| formula | symmetry | theory | remark | result |
|---|---|---|---|---|
| CaTaNbRu3 | I4/mmm | r²SCAN | - | calculated density 9.929 g/cm3; mean nearest-neighbour distance 2.723 Å; lattice constant a 4.500 Å; length of lattice vector c 20.39 Å; mean nearest-neighbour (NN) distance of niobium for a coordination number of 8 2.703 Å; mean nearest-neighbour (NN) distance of tantalum for a coordination number of 8 2.703 Å |
| Cd2 Mg1 Se3 | C2 | r²SCAN | - | calculated density 5.416 g/cm3; mean nearest-neighbour distance 2.640 Å; lattice constant a 21.01 Å; lattice constant b 4.164 Å; length of lattice vector c 7.258 Å; conventional-cell β 110.2 degrees |
| B4 Co3 Rh5 Zn4 | P1 | r²SCAN | - | calculated density 9.272 g/cm3; mean nearest-neighbour distance 2.162 Å; lattice constant a 5.669 Å; lattice constant b 5.867 Å; length of lattice vector c 6.211 Å; mean nearest-neighbour (NN) distance of rhodium for a coordination number of 3 2.130 Å |
| As4 Ba1 O16 Sr1 Zr2 | C2/m | HSE06 | - | calculated density 4.215 g/cm3; mean nearest-neighbour distance 1.792 Å; lattice constant a 17.63 Å; lattice constant b 5.601 Å; length of lattice vector c 8.669 Å; conventional-cell β 117.6 degrees |
| Al1 Ga1 Lu2 Se2 Te6 Zn2 | P1 | HSE06 | - | calculated density 5.430 g/cm3; mean nearest-neighbour distance 2.568 Å; lattice constant a 7.693 Å; lattice constant b 7.746 Å; length of lattice vector c 8.371 Å; mean nearest-neighbour (NN) distance of aluminum for a coordination number of 4 2.575 Å |
| La2AgAuSi2 | C2/m | r²SCAN | - | calculated density 7.517 g/cm3; mean nearest-neighbour distance 2.784 Å; lattice constant a 18.34 Å; lattice constant b 4.422 Å; length of lattice vector c 7.657 Å; conventional-cell β 114.6 degrees |
| C8 Hf5 Ti3 | C2/m | r²SCAN | - | calculated density 9.547 g/cm3; mean nearest-neighbour distance 2.288 Å; lattice constant a 11.04 Å; lattice constant b 6.367 Å; length of lattice vector c 5.602 Å; conventional-cell β 90.04 degrees |
| Co2Ir3Al5 | C2/m | r²SCAN | - | calculated density 10.87 g/cm3; mean nearest-neighbour distance 2.502 Å; lattice constant a 12.47 Å; lattice constant b 4.148 Å; length of lattice vector c 5.099 Å; conventional-cell β 106.1 degrees |
| Ta3Zr3GaBi2 | P-62m | r²SCAN | doubtful: the cell's symmetry or starting geometry may have kept it from a lower structure | calculated density 11.45 g/cm3; mean nearest-neighbour distance 2.758 Å; lattice constant a 7.514 Å; length of lattice vector c 3.870 Å; mean nearest-neighbour (NN) distance of tantalum for a coordination number of 12 3.066 Å |
| PbBiSbO6 | P312 | r²SCAN | - | calculated density 7.593 g/cm3; mean nearest-neighbour distance 2.080 Å; lattice constant a 5.473 Å; length of lattice vector c 5.344 Å; mean nearest-neighbour (NN) distance of antimony for a coordination number of 6 2.005 Å; mean nearest-neighbour (NN) distance of bismuth for a coordination number of 6 2.117 Å |
| O6 Re1 Sr3 | I4/m | r²SCAN | - | calculated density 6.171 g/cm3; mean nearest-neighbour distance 2.098 Å; lattice constant a 5.837 Å; length of lattice vector c 8.609 Å; mean nearest-neighbour (NN) distance of strontium for a coordination number of 6 2.605 Å |
| Ba2 S5 Si1 | Cm | GGA-PBEsol | - | calculated density 3.692 g/cm3; mean nearest-neighbour distance 2.364 Å; lattice constant a 8.310 Å; lattice constant b 9.938 Å; length of lattice vector c 6.426 Å; conventional-cell β 128.3 degrees |
| NaLi5O6 | R32 | GGA-PBEsol | - | calculated density 2.312 g/cm3; mean nearest-neighbour distance 1.777 Å; lattice constant a 5.675 Å; length of lattice vector c 11.88 Å; mean nearest-neighbour (NN) distance of lithium for a coordination number of 6 2.137 Å; mean nearest-neighbour (NN) distance of sodium for a coordination number of 6 2.221 Å |
| InAu | Pm-3m | r²SCAN | - | calculated density 12.50 g/cm3; mean nearest-neighbour distance 2.997 Å; mean nearest-neighbour (NN) distance of gold for a coordination number of 8 2.997 Å; mean nearest-neighbour (NN) distance of indium for a coordination number of 8 2.997 Å |
| Bi1 Sb7 | R3m | r²SCAN | - | calculated density 6.790 g/cm3; mean nearest-neighbour distance 2.933 Å; lattice constant a 8.735 Å; length of lattice vector c 11.79 Å; mean nearest-neighbour (NN) distance of bismuth for a coordination number of 6 3.215 Å; mean nearest-neighbour (NN) distance of antimony for a coordination number of 6 3.216 Å |
| Pt1 S1 Sc6 Se1 | P-6 | GGA-PBEsol | - | calculated density 5.610 g/cm3; mean nearest-neighbour distance 2.733 Å; lattice constant a 7.366 Å; length of lattice vector c 3.627 Å; mean nearest-neighbour (NN) distance of selenium for a coordination number of 9 2.880 Å; mean nearest-neighbour (NN) distance of sulfur for a coordination number of 9 2.803 Å |
| As1 P3 S2 Te4 | Cm | rVV10 | - | calculated density 4.565 g/cm3; mean nearest-neighbour distance 2.442 Å; lattice constant a 20.39 Å; lattice constant b 3.925 Å; length of lattice vector c 6.859 Å; conventional-cell β 100.3 degrees |
| Ag1 Hg1 Li1 S3 Sn1 Te1 | P1 | GGA-PBEsol | - | calculated density 5.456 g/cm3; mean nearest-neighbour distance 2.483 Å; lattice constant a 5.795 Å; lattice constant b 5.860 Å; length of lattice vector c 7.108 Å; mean nearest-neighbour (NN) distance of silver for a coordination number of 4 2.561 Å |
| Al1 C3 Mo1 Nb1 Ta1 | Pm | r²SCAN | - | calculated density 8.821 g/cm3; mean nearest-neighbour distance 2.126 Å; lattice constant a 5.377 Å; lattice constant b 3.105 Å; length of lattice vector c 9.924 Å; conventional-cell β 100.4 degrees |
| Ag2 Al3 Cu1 Y3 | P-62m | r²SCAN | - | calculated density 5.638 g/cm3; mean nearest-neighbour distance 2.772 Å; lattice constant a 7.241 Å; length of lattice vector c 4.066 Å; mean nearest-neighbour (NN) distance of silver for a coordination number of 9 2.962 Å; mean nearest-neighbour (NN) distance of copper for a coordination number of 9 2.709 Å |
| Y2Ir6B | Fm-3m | r²SCAN | - | calculated density 16.15 g/cm3; mean nearest-neighbour distance 2.295 Å; lattice constant a 8.203 Å; mean nearest-neighbour (NN) distance of yttrium for a coordination number of 12 2.901 Å |
| Al1 Fe2 Ga1 Ni12 | I4/mmm | GGA-PBEsol | - | calculated density 8.807 g/cm3; mean nearest-neighbour distance 2.452 Å; lattice constant a 4.965 Å; length of lattice vector c 13.96 Å; mean nearest-neighbour (NN) distance of gallium for a coordination number of 12 2.495 Å; mean nearest-neighbour (NN) distance of aluminum for a coordination number of 12 2.495 Å |
| Al3 Cu1 Ti2 W10 | Fmm2 | r²SCAN | - | calculated density 14.12 g/cm3; mean nearest-neighbour distance 2.545 Å; lattice constant a 9.977 Å; lattice constant b 9.987 Å; length of lattice vector c 9.816 Å; mean nearest-neighbour (NN) distance of aluminum for a coordination number of 12 2.780 Å |
| BaIrRhGa5 | C2/m | r²SCAN | - | calculated density 8.033 g/cm3; mean nearest-neighbour distance 2.566 Å; lattice constant a 11.53 Å; lattice constant b 7.128 Å; length of lattice vector c 8.449 Å; conventional-cell β 111.5 degrees |
| Ca2 In1 Pd1 Pt1 | C2 | r²SCAN | - | calculated density 7.245 g/cm3; mean nearest-neighbour distance 2.821 Å; lattice constant a 10.14 Å; lattice constant b 5.702 Å; length of lattice vector c 8.137 Å; conventional-cell β 104.7 degrees |
| Mn1 Rh2 Si1 | I4/mmm | GGA-PBEsol | - | calculated density 9.304 g/cm3; mean nearest-neighbour distance 2.563 Å; mean nearest-neighbour (NN) distance of rhodium for a coordination number of 8 2.563 Å |
| Ag1 In2 Mn1 S1 Se3 | Cm | GGA-PBEsol | - | calculated density 5.255 g/cm3; mean nearest-neighbour distance 2.458 Å; lattice constant a 8.455 Å; lattice constant b 8.543 Å; length of lattice vector c 7.146 Å; conventional-cell β 125.9 degrees |
| Ag1 Al1 Cu2 In3 | Amm2 | r²SCAN | - | calculated density 7.745 g/cm3; mean nearest-neighbour distance 2.743 Å; lattice constant a 4.230 Å; lattice constant b 4.233 Å; length of lattice vector c 29.04 Å; mean nearest-neighbour (NN) distance of aluminum for a coordination number of 12 3.041 Å |
| S4 Se1 Te3 W4 | Cm | r2SCAN+D3(BJ) | - | calculated density 8.780 g/cm3; mean nearest-neighbour distance 2.521 Å; lattice constant a 27.07 Å; lattice constant b 3.308 Å; length of lattice vector c 5.725 Å; conventional-cell β 102.2 degrees |
| Co2 Fe5 Rh1 | I4/mmm | GGA-PBEsol | - | calculated density 8.951 g/cm3; mean nearest-neighbour distance 2.470 Å; lattice constant a 5.704 Å; length of lattice vector c 5.701 Å; mean nearest-neighbour (NN) distance of rhodium for a coordination number of 8 2.470 Å; mean nearest-neighbour (NN) distance of cobalt for a coordination number of 8 2.470 Å |
| Ag1 Ni1 Pd3 Sn1 | R3m | r²SCAN | - | calculated density 10.35 g/cm3; mean nearest-neighbour distance 2.609 Å; lattice constant a 5.385 Å; length of lattice vector c 11.59 Å; mean nearest-neighbour (NN) distance of nickel for a coordination number of 6 2.479 Å; mean nearest-neighbour (NN) distance of palladium for a coordination number of 6 2.622 Å |
| Au1 Ge3 Pd3 Sn1 Sr2 | Cm | r²SCAN | - | calculated density 8.116 g/cm3; mean nearest-neighbour distance 2.719 Å; lattice constant a 8.924 Å; lattice constant b 8.901 Å; length of lattice vector c 11.49 Å; conventional-cell β 112.8 degrees |